Calculated properties

Compound, Space group, System, Functional, Phonon thermal conductivity [W/(m K)], Isotope-pure lattice thermal conductivity (LTC) [W/(m K)], Lattice thermal conductivity at a crystallite size of 100 nm [W/(m K)], Thermal diffusivity due to phonons [mm²/s], CV per unit volume [MJ/(m³ K)], Heat-capacity-weighted anharmonic linewidth (% of frequency)
Y3O4Br, Cmcm, at 300 K, DFT-r2SCAN, 6.2, 6.3, 4.7, 3.1, 1.98, 1.4